Calculated properties

Crystal  Space group  System  Theory  Remark  Magnetic moment per atom [μB per atom]  observed
Fe2Co3Pt3  P-4m2  -1.6% biaxial strain in the (001) plane  AM05  -  1.48  -
CaFeCO2  P4/mmm  -  LAK  -  0.38  -
EuBi3  P4/mmm  -1.5% biaxial strain in the (001) plane  GGA-PBEsol  -  0.00  -
tetragonal Ru2LaKO6  I-42m  -  HSE06 hybrid DFT  -  0.40  -
CrAuO2  R-3m  at 10 GPa  PBEsol+U  -  0.75  -
rhombohedral CrZr2HfF12  R-3m  keeping the HfZr2MoF12 lattice  GGA-PBE  -  0.28  -
rhombohedral ZrMnO3  R3c  -  r2SCAN meta-GGA  not the ground state  1.00  -
monoclinic TiCr2KF11  C2/m  -  PBE+U  -  0.40  -
beta-FeB  -  -0.8% isotropic strain within the (001) plane  BLYP  -  0.56  unstrained FeB (Pnma): saturation moment per atom 0.56 μB (extrapolated to 0 K)
triclinic Fe2BaP2O8  P-1  -  PBE+U  -  0.00  -
monoclinic WCoPb2O6  C2/m  -  PBE+U  -  0.00  -
hexagonal Cr6CaSr2O12  P-6  -  PBE+U  -  0.86  -